Computed values

Calculations on B19 MgCd with r2SCAN yield a shear modulus of elasticity of 28 GPa and a Young's modulus (Y) of 70 GPa. With r2SCAN, we obtain for As2S5 in Fdd2 a shear modulus of elasticity of 5 GPa and a Young's modulus (Y) of 12 GPa. Calculations on Ra5Bi2O2 in P4/mmm with r2SCAN+rVV10 yield a shear modulus of elasticity of 15 GPa and a Young's modulus (Y) of 40 GPa. With r2SCAN+rVV10, we obtain for AlSi6As in R3m a shear modulus of elasticity of 57 GPa and a Young's modulus (Y) of 141 GPa. Calculations on Pd3Ge in I4/mcm with r2SCAN yield a shear modulus of elasticity of 48 GPa and a Young's modulus (Y) of 131 GPa. With r2SCAN, we obtain for ScCoSn in Pnma a shear modulus of elasticity of 52 GPa and a Young's modulus (Y) of 130 GPa. Calculations on Hf6TcFe5 in Immm with r2SCAN yield a shear modulus of elasticity of 103 GPa and a Young's modulus (Y) of 260 GPa. Calculations on Fe5Al4Si in P4/mmm with r2SCAN yield a shear modulus of elasticity of 100 GPa and a Young's modulus (Y) of 249 GPa. With r2SCAN, we obtain for Ca3InN in Pm-3m a shear modulus of elasticity of 38 GPa and a Young's modulus (Y) of 91 GPa. Calculations on Au5Tl in P6/mmm with r2SCAN yield a shear modulus of elasticity of 12 GPa and a Young's modulus (Y) of 35 GPa. Calculations on Sr6Co3RuO12 in R32 with r2SCAN+U yield a shear modulus of elasticity of 71 GPa and a Young's modulus (Y) of 179 GPa. With r2SCAN, we obtain for ScMgIn in P63/mmc a shear modulus of elasticity of 39 GPa and a Young's modulus (Y) of 97 GPa. With r2SCAN, we obtain for marcasite FeS2 in Pnnm a shear modulus of elasticity of 136 GPa and a Young's modulus (Y) of 316 GPa. Experiment gives FeS2 (pyrite, Pa-3) a shear modulus of 132.5 GPa (isotropic polycrystalline average) and a Young's modulus of 286.8 GPa (298 K, average value). Calculations on barium monoferrite (BaFe2S4) in I4/m with r2SCAN yield a shear modulus of elasticity of 17 GPa and a Young's modulus (Y) of 42 GPa. Calculations on Ni2V4O9 in Cc with r2SCAN+U yield a shear modulus of elasticity of 89 GPa and a Young's modulus (Y) of 233 GPa. Calculations on rock-salt ScAs with r2SCAN yield a shear modulus of elasticity of 61.3 GPa and a Young's modulus (Y) of 151 GPa.